DFT results

Within GGA-PBEsol, a sheet of C (+3.2% biaxial strain in its plane) is found to have a ⟨d_NN⟩ of 1.467 Å, a z_max − z_min of the atomic positions of 0.000 Å, a shortest C–neighbor distance in the first coordination shell of 1.467 Å and a longest C–X distance (X = first-shell neighbor) of 1.467 Å. Within GGA-PBEsol, RbYOSe (Pmm2) (on the lattice of RbYOS) is found to have a ⟨d_NN⟩ of 2.423 Å and a ⟨d_NN⟩ (Se site, 2-fold coordination) of 2.670 Å. Within GGA-PBE, trigonal Al5InN3As3 (P3m1, no. 156) (at the lattice parameters of InAl5N3P3) is found to have a ⟨d_NN⟩ of 2.081 Å and a ⟨d_NN⟩ (As site, 4-fold coordination) of 2.386 Å. monoclinic Ti6ZrN7 (C2/m, no. 12) (+1.5% biaxial (001) strain at constant perpendicular cell length) was studied in GGA-PBEsol, where its ⟨d_NN⟩ equals 2.097 Å, its shortest Zr–neighbor distance in the first coordination shell equals 2.210 Å and its longest Zr–X distance (X = first-shell neighbor) equals 2.224 Å. Mn3S2Te (P3m1) (on the lattice of Cd3S2Te) was studied in GGA-PBE, where its ⟨d_NN⟩ equals 2.581 Å and its ⟨d_NN⟩ (Mn site, 4-fold coordination) equals 2.673 Å. An isolated sheet of bismuth telluride was studied in GGA-PBEsol, where its ⟨d_NN⟩ equals 3.076 Å, its z_max − z_min of the atomic positions equals 7.505 Å, its a-axis length equals 4.337 Å and its average distance from the Te site to its first coordination shell equals 3.132 Å. rhombohedral TiMg2SiO6 (R3, no. 146) (+2.4% axial strain along [11-20] at fixed cross-section) was studied in GGA-PBEsol, where its ⟨d_NN⟩ equals 1.864 Å, its shortest Si–neighbor distance in the first coordination shell equals 1.755 Å and its longest Si–X distance (X = first-shell neighbor) equals 1.916 Å. Within GGA-PBEsol, orthorhombic Cu2Li2NCl (Immm, no. 71) (+1.5% biaxial (010) strain at constant perpendicular cell length) is found to have a ⟨d_NN⟩ of 1.942 Å, a shortest Li–neighbor distance in the first coordination shell of 2.001 Å and a longest Li–X distance (X = first-shell neighbor) of 2.027 Å. An isolated sheet of GeGaSbTe4 was studied in GGA-PBEsol, where its ⟨d_NN⟩ equals 2.861 Å, its z_max − z_min of the atomic positions equals 10.54 Å, its a-axis length equals 4.100 Å and its ⟨d_NN⟩ (Ga site, 6-fold coordination) equals 2.877 Å. Within GGA-PBE, orthorhombic Nb3TaC2N2 (Pmm2, no. 25) (-2.25% biaxial (100) strain at constant perpendicular cell length) is found to have a ⟨d_NN⟩ of 2.175 Å, a shortest C–neighbor distance in the first coordination shell of 2.174 Å and a longest C–X distance (X = first-shell neighbor) of 2.198 Å. CdGeO3 (R-3) (on the lattice of MnGeO3) was studied in r²SCAN, where its ⟨d_NN⟩ equals 1.905 Å and its ⟨d_NN⟩ (Cd site, 6-fold coordination) equals 2.256 Å. K2Mn2O3 (P21/c) (-2.25% biaxial strain in the (100) plane, other dimensions held) was studied in GGA-PBE, where its ⟨d_NN⟩ equals 2.191 Å, its shortest O–neighbor distance in the first coordination shell equals 1.996 Å and its longest O–X distance (X = first-shell neighbor) equals 2.121 Å. An isolated sheet of ScSbSe3 was studied in GGA-PBEsol, where its ⟨d_NN⟩ equals 2.709 Å, its z_max − z_min of the atomic positions equals 6.511 Å, its a-axis length equals 3.920 Å and its average distance from the Se site to its first coordination shell equals 2.794 Å. Within r²SCAN, an isolated sheet of Nb2PdTe6 (in-plane strain: -0.75%, biaxial) is found to have a ⟨d_NN⟩ of 2.720 Å, a z_max − z_min of the atomic positions of 4.266 Å, a shortest Nb–neighbor distance in the first coordination shell of 2.818 Å and a longest Nb–X distance (X = first-shell neighbor) of 2.959 Å. Within LDA, rhombohedral Al2CS (R3m, no. 160) (remark: doubtful) is found to have a ⟨d_NN⟩ of 2.019 Å, an a-axis length of 3.411 Å, a c-axis lattice parameter of 17.88 Å and an average distance from the Al site to its first coordination shell of 1.974 Å. orthorhombic TeSeO6 (Pmma, no. 51) (at the lattice parameters of WSeO6) was studied in GGA-PBE, where its ⟨d_NN⟩ equals 1.794 Å and its ⟨d_NN⟩ (Te site, 5-fold coordination) equals 1.924 Å. An isolated sheet of iron(II) selenide (in-plane strain: +1.6%, biaxial) was studied in GGA-PBE (remark: doubtful), where its ⟨d_NN⟩ equals 2.306 Å, its z_max − z_min of the atomic positions equals 2.697 Å, its shortest Se–neighbor distance in the first coordination shell equals 2.306 Å and its longest Se–X distance (X = first-shell neighbor) equals 2.306 Å. Within GGA-PBE, tetragonal zirconium dioxide (remark: doubtful) is found to have a ⟨d_NN⟩ of 2.072 Å and a ⟨d_NN⟩ (Zr site, 4-fold coordination) of 2.072 Å. Within GGA-PBEsol, tetragonal InYN2 (P4/mmm, no. 123) (+2% biaxial (001) strain at constant perpendicular cell length) is found to have a ⟨d_NN⟩ of 2.385 Å, a shortest N–neighbor distance in the first coordination shell of 2.385 Å and a longest N–X distance (X = first-shell neighbor) of 2.432 Å. Within GGA-PBE, hexagonal Pb2RbPBr2 (P-6m2, no. 187) (+2% biaxial (0001) strain at constant perpendicular cell length) is found to have a ⟨d_NN⟩ of 3.228 Å, a shortest Br–neighbor distance in the first coordination shell of 3.414 Å and a longest Br–X distance (X = first-shell neighbor) of 3.427 Å. Within r²SCAN, rhombohedral ZnHgTe2 (R3m, no. 160) (under +1.5% shear between [1-100] and [0001]) is found to have a ⟨d_NN⟩ of 2.714 Å, a shortest Hg–neighbor distance in the first coordination shell of 2.803 Å and a longest Hg–X distance (X = first-shell neighbor) of 2.824 Å. monoclinic Ti2FeS4 (C2/m, no. 12) (+3% biaxial (001) strain at constant perpendicular cell length) was studied in GGA-PBEsol, where its ⟨d_NN⟩ equals 2.328 Å, its shortest S–neighbor distance in the first coordination shell equals 2.262 Å and its longest S–X distance (X = first-shell neighbor) equals 2.491 Å. An isolated sheet of zirconium ditelluride was studied in LDA, where its ⟨d_NN⟩ equals 2.859 Å, its z_max − z_min of the atomic positions equals 3.596 Å, its a-axis length equals 3.850 Å and its ⟨d_NN⟩ (Zr site, 6-fold coordination) equals 2.859 Å. Cu2ZnSnS4 (I-42m) (-3% uniaxial strain along [001], other dimensions held) was studied in GGA-PBE, where its ⟨d_NN⟩ equals 2.322 Å, its shortest Zn–neighbor distance in the first coordination shell equals 2.351 Å and its longest Zn–X distance (X = first-shell neighbor) equals 2.351 Å.